DFT results

Within DFT-LDA, a sheet of plumboselite (Pb3SeO5) (space group Cmc21) (1 layer) (remark: doubtful: it includes the strain energy of another functional's geometry) is found to have a formation energy of -1.26 eV atom⁻¹. Within HSE, FeCo2Pt (space group P4mm, #99) (remark: doubtful: it includes the strain energy of another functional's geometry) is found to have a formation energy of -0.22 eV atom⁻¹. Sr4PSbI2 (space group P2/m, #10) was studied in r²SCAN, where its formation energy equals -1.67 eV atom⁻¹. Within DFT-LDA, BiInO3 (space group Pnma, #62) (remark: doubtful: it includes the strain energy of another functional's geometry) is found to have a formation energy of -1.72 eV atom⁻¹.